Simulation summary

Calculations on B4 Fe4 Si1 Zn1 (#65) (moments aligned ferromagnetically) with LAK (remark: doubtful: it includes the strain energy of another functional's geometry) yield an energy of formation of 0.06 eV per atom.
Calculations on As1 Br4 Cs1 (#65) with PET-OMAD-S (machine-learned potential) yield an energy of formation of -0.93 eV per atom.
With GGA-PBE, we obtain for Mo3Ni2P (Fd-3m) an energy of formation of -0.25 eV per atom.
Calculations on Ga3 In1 Mg2 O8 (#166) with SevenNet-l3i5 (machine-learned potential) yield an energy of formation of -2.04 eV per atom.